Simulation summary

compound	space group	system	theory	remark	highest optical phonon frequency at Γ [cm⁻¹]
Ag3Sb	No. 59	(010)-plane biaxial strain: +2.25%, cell clamped out of plane	r2SCAN meta-GGA	without LO-TO splitting	126